## gaseous AuMe(C2H4)⁺, doublet, cation of: (ethylene)(methyl)gold
ωB97X-D3(BJ) results
shortest center-to-ligand Au-C distance: 2.143 angstrom
longest Au–C distance from the central atom to a ligand: 2.269 angstrom
C-Au-C2H4 angle: 178 degrees

## gaseous AuMe(CO)
PBE0-D3(BJ) results
shortest Au-C bond length (center to ligand): 1.930 angstrom
r_max(Au–C), central atom to ligand: 2.036 angstrom
IAO atomic charge at the Au center: 0.45 e
q(Au) of the central atom from Bader analysis: 0.23 e

## gaseous AuMe2(PMe3)⁺, singlet, cation of: dimethyl(trimethylphosphine)gold
ωB97X-D3(BJ) results
shortest center-to-ligand Au-C distance: 2.047 angstrom
longest Au–C distance from the central atom to a ligand: 2.059 angstrom
Au–P distance: 2.397 angstrom
∠C–Au–C: 82 °
minimum bond angle θ(C–Au–P): 104 °
maximum bond angle θ(C-Au-P): 174 °

## gaseous AuMe(CNMe), name: methyl(methyl isocyanide)gold
ωB97X-D3(BJ) results
shortest center-to-ligand Au-C distance: 1.989 angstrom
longest Au–C distance from the central atom to a ligand: 2.054 angstrom
∠C–Au–C: 180 °

## gaseous AuMe(CNMe)⁻, doublet, anion of: methyl(methyl isocyanide)gold
ωB97X-D3(BJ) results
shortest center-to-ligand Au-C distance: 2.022 angstrom
longest Au–C distance from the central atom to a ligand: 2.089 angstrom
∠C–Au–C: 178 °